Sr3GeO5 in P4/ncc | r²SCAN+rVV10 | bulk elastic modulus 60 GPa
TlMoO3 in Pm-3m, #221 | r²SCAN+rVV10 | volume 12.5 A^3/atom